HISS+SOC predicts that the Au3Sb2 (010) surface [Pbam] (8.4 Å film) (remark: doubtful: it includes the strain energy of another functional's geometry) has a surface energy σ of 0.47 J/m².
r²SCAN gives a substitutional Ga impurity at the Sn site in CaSnZn [F-43m] (1 in 8) a substitution energy of 0.68 eV.
r²SCAN predicts that BaCaO3Pd [C2/c] has a ρ of 5.918 g/cm³, a mean nearest-neighbour distance of 2.173 Å, an a of 5.392 Å, a length of lattice vector b of 12.81 Å, a lattice constant c of 5.426 Å and a lattice angle β of the conventional cell of 96.71 degrees.
PBEsol+DMFT predicts that a substitutional Ni impurity at the Rh site in B2 InRh (25% Ni) has a maximum long-time d-shell magnetic moment in the paramagnetic phase of 0.104 μ_B and a largest instantaneous d-electron local moment of 1.136 μ_B.
MACE-MPA-0 (machine-learned potential) predicts that In substituting for Ga in Mg6ZnGa [Amm2] (1 in 8) has a substitution energy of 0.04 eV.
HSE06+D3(BJ) predicts that Bi2In2Te5S [Pm] has an atomic volume of 29.4 Å3/atom.
r2SCAN+D3(BJ)-ATM+SOC predicts that GaKPo2 [I4/mcm] (remark: doubtful: it includes the strain energy of another functional's geometry) has a heat of formation of -0.57 eV per atom.
r²SCAN predicts that the BiCa2O6Sc (010) surface [P2_1/c] (5.8 Å film) has a computed lowest direct bandgap of 1.921 eV.
optPBE-vdW gives V substituting for Cd in CdIn2O4 [I41/amd] (1 in 4) (remark: doubtful: the moment doesn't fit the electron count, so bands are partly filled on this k-mesh) a total spin magnetic moment of the cell of 2.11 μ_B and a largest on-site spin moment of 1.824 μ_B.
r²SCAN predicts that a substitutional Zr impurity at the Zn site in O4SiZn2 phase II (1 in 8) has a lattice constant c of 6.770 Å, an average nearest-neighbor distance at the 4-coordinate dopant site of 2.091 Å and a ΔV/V (per-atom volumes) of 3.221 %.
optPBE-vdW predicts that SeTa2 [P4/nmm] has a density of states within about 0.4 eV of the Fermi energy of 0.613 states/eV per atom.
HSE06 predicts that V substituting for Sn in SrAg2SnS3Se [P1] (1 in 4) has a substitution energy of -1.18 eV.
r²SCAN predicts that a substitutional Ti impurity at the Ta site (site 1 of 2) in CN4Ta3V2 [P-6m2] (1 in 12) has an a of 2.888 Å, a lattice constant c of 13.87 Å, an average nearest-neighbor distance at the 6-coordinate dopant site of 2.186 Å and a ΔV/V (per-atom volumes) of -0.586 %.
PBEsol gives a substitutional Te impurity at the P site (site 1 of 3) in Ca2Ir3P4Rh [C222] (1 in 12) a substitution energy of 2.68 eV.
r²SCAN predicts that a substitutional In impurity at the S site (site 1 of 3) in HfS3 [P2_1/m] (4.17% In) (remark: doubtful) has a total spin magnetic moment of the cell of 0.332 μ_B and a largest on-site spin moment of 0.032 μ_B.
HSE06 gives the (010) surface of MnFeS3 [P21/m] (9.7 Å film) a density of states within about 0.2 eV of the Fermi energy of 0.142 states/eV per atom, a near-E_F spin polarization of 99.99 % and a largest on-site spin moment of 3.402 μ_B.
HSE06 gives the CuF6MgNa (11-20) surface [P312] (7.7 Å film) (remark: doubtful: the run may have ended in a false, metastable or unconverged electronic or spin state) an E_vac − E_CBM of 6.96 eV.
BEEF-vdW predicts that the Cu3Ni (001) surface [Pmmn] (12.9 Å film) has a computed E_gap of 0.00 eV. Experiment gives bulk Cu0.75Ni0.25 (alloy, Fm-3m) a band gap of 0 eV (metallic, no gap).
r²SCAN predicts that a free-standing 2D crystal of ordered PbS0.5Te0.25Se0.25 has a heat of formation of -0.51 eV per atom.
r2SCAN+D3(BJ) predicts that a sheet of TaTe5 [Cmcm] (1 layer) has a density of states within about 0.2 eV of the Fermi energy of 0.396 states/eV per atom.
r2SCAN+SOC predicts that the AlPt5 (010) surface [Cmmm] (17.5 Å film) has a surface energy σ of 1.85 J/m².
BEEF-vdW gives the Ir3Rh (100) surface [I4/mmm] (5.7 Å film) (remark: doubtful) a density of states within about 0.2 eV of the Fermi energy of 1.369 states/eV per atom.
r²SCAN predicts that the Cr2Mg2O7 (110) surface [C2/m] (14.8 Å film) has a computed E_gap of 0.48 eV.
r²SCAN predicts that NaInGe [F-43m] has an a of 6.601 Å.